Simulation summary

crystal & symmetry & system & theory & result \\
\hline
NiGeO$_{3}$ & #148 & (0001) slab, slab thickness = 9.1 Å & DFT (PBEsol) & surface energy per unit area 0.83 J/m² \\
AlWNbTi & #99 & - & TM & average DOS within approximately ±0.2 eV of the Fermi level 0.567 states/eV per atom; average band velocity magnitude at E$_{F}$ 2.661 10⁵ m/s \\
InGa4AsSb4 & Imm2 & (100) surface, 6.5 Å film & BEEF-vdW & electron affinity (EA) 4.66 eV \\
Ti3Si2 & P4/mbm & neutral O interstitial, 30-atom cell & hybrid DFT (HSE06) & average DOS within approximately ±0.4 eV of the Fermi level 0.438 states/eV per atom \\